r2SCAN+D3(BJ)+SOC gives ZrAuGe2 (P4/nmm) (on the lattice of ZrCuGe2) a mean density of states in a window of roughly ±0.2 eV centred on EF of 0.374 states/eV per atom. DFT (PBEsol) gives RbGaBrCl2 (P1) an average electron effective mass of 0.88 m0. HSE06 hybrid DFT gives Sc4GaAl3N8 (R3m) (on the lattice of Sc4InAl3N8) a calculated minimum direct band gap of 2.212 eV. vdW-DF3-opt1 predicts that CdHg3Tl4Cl4 (I-42m) (remark: doubtful: it includes the strain energy of another functional's geometry) has an excess enthalpy over a mechanical mixture of P4/nmm HgTlCl and P4/nmm CdTlCl of -1.804 meV atom⁻¹.